HSE06 gives Mg2GeSe4 [Fd-3m] (-0.75% biaxial strain in the (001) plane) a volume per atom of 23 A^3/atom.
MS2 predicts that ScHf3C2Te2 [P3m1] has a mean density of states in a window of roughly ±0.4 eV centred on EF of 0.319 states/eV per atom.
PBEsol gives orthorhombic Mn3Ni5 intermetallic [Cmmm, no. 65] (uniaxial ε_[010] = +2%, ε⊥ = 0) an average distance from each atom to its closest neighbor of 2.460 Å, a shortest center-to-vertex distance in the Ni coordination polyhedron of 2.419 Å and a d_max from Ni to its first coordination shell of 2.630 Å.
PET-OMAD-S (machine-learned potential) predicts that orthorhombic AuAgPdSn intermetallic [Ama2, no. 40] has a ΔEf of -0.2 eV atom⁻¹.
PET-MAD-S 1.6 (machine-learned potential) predicts that orthorhombic Cu2HgSiSe2Te2 [Fmm2, no. 42] has a volume per atom of 25 A^3/atom.
r2SCAN gives tetragonal CrAl3 intermetallic [I4/mmm, no. 139] (-2% [001] uniaxial strain) (remark: not the ground state) a calculated VBM–CBM gap of 0.0 eV.
r2SCAN gives PdPt5B2 [Immm] (on the lattice of PdNi5B2) a mean density of states in a window of roughly ±0.2 eV centred on EF of 0.376 states/eV per atom, a Voigt–Reuss–Hill shear modulus of 141.8 GPa, a Young's modulus (Voigt–Reuss–Hill average) of 402.4 GPa, a VRH Poisson's ratio of 0.419, a longitudinal sound speed in the polycrystalline material of 6.721 km s⁻¹ and an isotropic aggregate VS of 2.506 km s⁻¹.
PET-OMat-S (machine-learned potential) predicts that ZrAlGe [Cmcm] has a volume per atom of 19 A^3/atom.
GFN1-xTB (tight binding) predicts that hexagonal Ge3SiC4 [P-6m2, no. 187] (-1% [11-20] uniaxial strain) (remark: doubtful: it relaxed to a cell whose proportions differ from the given one's by over 8%) has a CBM effective mass of 0.58 m_e.
r2SCAN gives tetragonal calcium silver zinc silicide CaAgZnSi2 [I-4m2, no. 119] a volume per atom of 18 A^3/atom.
MACE-MPA-0 (machine-learned potential) gives CsMgP [P4/nmm] a stiffness matrix element C44 of 12.21 GPa, a VRH Poisson's ratio of 0.245, a longitudinal sound speed in the polycrystalline material of 3.580 km s⁻¹, an isotropic aggregate VS of 2.081 km s⁻¹ and a Debye temperature derived from elastic moduli of 221.2 K.
r2SCAN predicts that rhombohedral Ti2NbCo6Ni3 intermetallic [R3m, no. 160] has a volume per atom of 11 A^3/atom.
PET-OMat-S (machine-learned potential) gives orthorhombic Sr2Fe4GeP3 [Amm2, no. 38] a volume per atom of 17 A^3/atom.
HSE06 gives tetragonal tantalum palladium antimonide TaPd6Sb [P4/mmm, no. 123] a mean density of states in a window of roughly ±0.2 eV centred on EF of 0.470 states/eV per atom, a Voigt–Reuss–Hill shear modulus of 51.33 GPa, a Young's modulus (Voigt–Reuss–Hill average) of 140.7 GPa, a stiffness matrix element C11 of 252.1 GPa, a stiffness matrix element C12 of 159.7 GPa and a stiffness matrix element C13 of 145.3 GPa.
r2SCAN predicts that tetragonal strontium ruthenium manganese oxide Sr2RuMnO6 [P4/mcc, no. 124] has a volume per atom of 12 A^3/atom.
PBEsol gives orthorhombic MnPtCo3Ni3 intermetallic [Amm2, no. 38] (biaxially strained by +1.5% in the (010) plane, cell otherwise fixed) a total magnetic moment per atom of 1.3 μB/atom.